Calculated properties

A copper-for-ruthenium substitution in Sc₃Ru₃BP₂ (P-62m) (16.7% Cu) was studied in r²SCAN, where its density of states within about 0.4 eV of the Fermi level equals 0.325 states/eV per atom. Within GGA-PBEsol, a neutral Ga vacancy (4-fold site) in Sr2Au3Ga6 (P31m) (33-atom cell) is found to have a density of states within about 0.4 eV of the Fermi level of 0.435 states/eV per atom. Within HSE06+D3(BJ), a gold-for-tantalum substitution (site 1 of 2) in 4Hb-tantalum disulfide (1 in 12) is found to have a density of states within about 0.4 eV of the Fermi level of 0.395 states/eV per atom. Neutral platinum on the tin site in MgPt₆Sn (P4/mmm) (32-atom cell) was studied in HISS, where its density of states within about 0.4 eV of the Fermi level equals 0.592 states/eV per atom. An aluminum-for-nickel substitution in RuNi₂Ga₃ (P4/mmm) (1 in 8) was studied in GGA-PBEsol, where its density of states within about 0.4 eV of the Fermi level equals 0.424 states/eV per atom. Within MS-B86bl, Ta₁₁TiAl₃C₉ (Cm) (far pair) is found to have a density of states within about 0.4 eV of the Fermi level of 0.274 states/eV per atom. LaTiSi (P4/nmm) was studied in SCAN+rVV10, where its density of states within about 0.4 eV of the Fermi level equals 1.115 states/eV per atom. A silver-for-platinum substitution (next to 1 Mg and 11 Pt) in MgPt₈ (I4/mmm) (1 in 24) was studied in SOGGA, where its density of states within about 0.4 eV of the Fermi level equals 1.034 states/eV per atom. Within TASK, a neutral tantalum vacancy (next to 12 Fe, 1 Mg and 3 Ta) in MgTa₃Fe₈ (P3m1) (36-atom cell) is found to have a density of states within about 0.4 eV of the Fermi level of 0.555 states/eV per atom, a spin polarisation near the Fermi level of -10.80 %, a net spin moment of the cell of 45.1 μB and a largest spin moment on one atom of 2.396 μB. Within r²SCAN+rVV10, ZrFe₄Si₂ (P4₂/mnm) is found to have a density of states within about 0.4 eV of the Fermi level of 0.648 states/eV per atom, a spin polarisation near the Fermi level of -21.09 % and a largest spin moment on one atom of 2.455 μB. Within GGA-PBEsol, a neutral tungsten vacancy in NbWCrN₃ (Cm) (24-atom cell) is found to have a density of states within about 0.4 eV of the Fermi level of 0.454 states/eV per atom, a spin polarisation near the Fermi level of 3.37 %, a net spin moment of the cell of 1.89 μB and a largest spin moment on one atom of 1.717 μB. Ti substituting for Mn (site 1 of 2) in Mn3Co4Si (I4/mmm) (1 in 12) was studied in GGA-PBEsol, where its density of states within about 0.4 eV of the Fermi level equals 0.580 states/eV per atom, its spin polarisation near the Fermi level equals 78.92 %, its net spin moment of the cell equals 48.97 μB and its largest spin moment on one atom equals 2.945 μB. A tungsten-for-vanadium substitution in AlB2-type vanadium diboride (P6/mmm) (12.5% W) was studied in LDA+SOC, where its density of states within about 0.4 eV of the Fermi level equals 0.411 states/eV per atom. A neutral Sb vacancy in SrPtSb (P-6m2) (24-atom cell) was studied in LDA, where its density of states within about 0.4 eV of the Fermi level equals 0.523 states/eV per atom. Within r²SCAN+SOC, a neutral gold vacancy in AuInSn (P6₃mc) (24-atom cell) is found to have a density of states within about 0.4 eV of the Fermi level of 0.400 states/eV per atom. A tin-for-niobium substitution in Ta₄NbW₅ (P4/mmm) (1 in 4) was studied in r²SCAN+SOC, where its density of states within about 0.4 eV of the Fermi level equals 0.724 states/eV per atom.